First-principles data

crystal; system; theory; remark; result
5-layer stack of WS2 in AbA BcB CaC BcB CbC stacking; stacking order: bottom → top, anions: uppercase; DFT (LDA); not checked against measurements; "mean electrostatic potential at layer 2's atoms minus layer 1's (from the bottom) -66.7 mV; mean electrostatic potential at layer 3's atoms minus layer 2's (from the bottom) -77.7 mV; mean electrostatic potential at layer 4's atoms minus layer 3's (from the bottom) 76.6 mV; mean electrostatic potential at layer 5's atoms minus layer 4's (from the bottom) -12.2 mV"
5-layer stack of MoS2 in AbA CaC BcB CaC AbA stacking; stacking order: bottom → top, anions: uppercase; DFT (LDA); not checked against measurements; "mean electrostatic potential at layer 2's atoms minus layer 1's (from the bottom) 96.4 mV; mean electrostatic potential at layer 3's atoms minus layer 2's (from the bottom) 80.8 mV; mean electrostatic potential at layer 4's atoms minus layer 3's (from the bottom) -80.8 mV; mean electrostatic potential at layer 5's atoms minus layer 4's (from the bottom) -96.4 mV"
a 4-layer stack of BN in Ab Ca Ab Bc stacking; sites lettered from the bottom, anions in capitals; DFT (LDA); not checked against measurements; "mean electrostatic potential at layer 2's atoms minus layer 1's (from the bottom) -126.2 mV; mean electrostatic potential at layer 3's atoms minus layer 2's (from the bottom) 142.4 mV; mean electrostatic potential at layer 4's atoms minus layer 3's (from the bottom) 131.1 mV"
5-layer stack of WSe2 in AbA CaC AbA BaB AcA stacking; stacking order: bottom → top, anions: uppercase; rev-vdW-DF2; not checked against measurements; "mean electrostatic potential at layer 2's atoms minus layer 1's (from the bottom) 60.6 mV; mean electrostatic potential at layer 3's atoms minus layer 2's (from the bottom) -51.1 mV; mean electrostatic potential at layer 4's atoms minus layer 3's (from the bottom) -1.6 mV; mean electrostatic potential at layer 5's atoms minus layer 4's (from the bottom) -61.1 mV"
a 3-layer stack of GaS in AbbA CaaC AbbA stacking; sites lettered from the bottom, anions in capitals; DFT (LDA); not checked against measurements; "mean electrostatic potential at layer 2's atoms minus layer 1's (from the bottom) 29.4 mV; mean electrostatic potential at layer 3's atoms minus layer 2's (from the bottom) -29.4 mV"
3-layer MoSe₂ slab in the AbA-CaC-AcA stacking configuration; stacking order: bottom → top, anions: uppercase; DFT (LDA); not checked against measurements; "mean electrostatic potential at layer 2's atoms minus layer 1's (from the bottom) 78.6 mV; mean electrostatic potential at layer 3's atoms minus layer 2's (from the bottom) -12.7 mV"